First-principles data

We ran CCSD(T) with measured sublimation enthalpies on the reaction Ru(CH2CHCHCH2)(PhEt)(g) + 8 H2(g) → Ru(s) + 4 C2H4(g) + 4 CH4(g) (PhEt: ethylbenzene) and found that its reaction enthalpy at 298 K is -3.06 eV.
We ran ωB97M-V with measured sublimation enthalpies and rev-vdW-DF2's formation energy of the solid on the reaction MoO2Br2(g) + 3 SiH3CH3(g) → MoSi2(s) + SiBr2(g) + 2 CO(g) + 15/2 H2(g) + CH3(g) (remark: this method missed its lab check) and found that its reaction enthalpy at 298 K is 3.30 eV.
When the reaction RhCp(CO)2(g) + 2 AlH3(N(CH3)3)(g) → RhAl(s) + AlCp(g) + 2 N(CH3)3(g) + 2 CO(g) + 3 H2(g) is calculated with ωB97M-V with measured sublimation enthalpies and rev-vdW-DF2's formation energy of the solid (remark: this method missed its lab check), the reaction enthalpy at 298 K is -0.97 eV.
We ran CCSD(T) with measured sublimation enthalpies on the reaction MoF6(g) + 3 HCHO(g) → Mo(s) + 3 CO(g) + 6 HF(g) and found that its reaction enthalpy at 298 K is -1.12 eV.